Simulation summary

With optB86b-vdW, we obtain for a parallel-aligned InSe homobilayer halfway along the AbbA BccB to AbbA CaaC switching pathway (under -1% biaxial strain, stacking listed bottom to top, anions in uppercase) (remark: not checked against measurements; sensitive to the choice of valence shells) an energy relative to AbbA BccB stacking of 18.66 meV per unit cell and an interlayer spacing between the facing atomic planes of 3.167 Å.
Calculations on a bilayer of GaSe-type In2SSe (S-In-In-Se from the bottom) on InSe midway between AbbA BccB and AbbA CaaC stacking (anion positions in capital letters, lowest plane first, strained to remove the lattice mismatch) with optB86b-vdW (remark: not checked against measurements; sensitive to the choice of valence shells) yield an energy relative to AbbA BccB stacking of 21.93 meV per unit cell and an interlayer spacing between the facing atomic planes of 3.102 Å.
With HSE06-D3(BJ) on r2SCAN+rVV10 geometries, we obtain for a parallel bilayer of GaSe-type AlTe on InSe midway between AbbA BccB and AbbA CaaC stacking (anion positions in capital letters, lowest plane first, strained to remove the lattice mismatch) (remark: not checked against measurements; sensitive to the layer spacing, which this method didn't relax) an energy relative to AbbA BccB stacking of 29.49 meV per unit cell.
Calculations on a parallel bilayer of GaSe in AbbA AbbA stacking (sites labeled bottom to top, uppercase for anions and lowercase for cations) with r2SCAN+rVV10 (remark: not checked against measurements) yield an energy relative to AbbA BccB stacking of 66.40 meV per unit cell and an interlayer spacing between the facing atomic planes of 3.963 Å.